Calculated properties

r2SCAN+rVV10 gives Tl2SnF2Br2Cl2 (space group C2/m) an orientationally averaged effective hole mass (harmonic average) of 0.731 mₑ and a ΔH_mix relative to Tl2SnF2Cl4 (C2/m) and Tl2SnF2Br4 (C2/m) of -1.792 meV per atom.
MS0 gives CuAlSeS (space group Cc) an orientationally averaged effective hole mass (harmonic average) of 0.648 mₑ.
r²SCAN predicts that Zn2Cr3AlSe8 (space group R-3m) has an orientationally averaged effective hole mass (harmonic average) of 0.431 mₑ and a highest spin magnetic moment among all atomic sites of 3.119 Bohr magnetons.
LDA predicts that a two-dimensional (2D) nanosheet of W2Se3Te (space group P2/m) (2L) has an orientationally averaged effective hole mass (harmonic average) of 0.972 mₑ.
PBEsol predicts that K2NaNbO4 (space group I-4) (remark: doubtful) has an orientationally averaged effective hole mass (harmonic average) of 4.250 mₑ.
PBEsol gives CsLiSeO4 (space group F-43m) (remark: doubtful) an orientationally averaged effective hole mass (harmonic average) of 2.733 mₑ.
HSE06 predicts that CuNbO3 (space group R-3) (remark: doubtful) has an orientationally averaged effective hole mass (harmonic average) of 4.487 mₑ.
r2SCAN+D3(BJ)-ATM+SOC predicts that a sheet of YSI (space group Pmmn) (2 layers) has an orientationally averaged effective hole mass (harmonic average) of 0.528 mₑ.
PBEsol gives Mg2MnBr6 (space group P-31m) (remark: doubtful) an orientationally averaged effective hole mass (harmonic average) of 1.267 mₑ.
BEEF-vdW gives CuSnBiSe3 (space group P2_1/m) an orientationally averaged effective hole mass (harmonic average) of 0.345 mₑ.
r2SCAN+D3(BJ)-ATM predicts that YGe2NbO6 (space group Amm2) has an orientationally averaged effective hole mass (harmonic average) of 1.001 mₑ.
BLYP predicts that Cs4PdPtTe4 (space group C2/m) has an orientationally averaged effective hole mass (harmonic average) of 1.349 mₑ and a ΔH_mix relative to Cs2PdTe2 (Immm) and Cs2PtTe2 (Immm) of 1.491 meV per atom.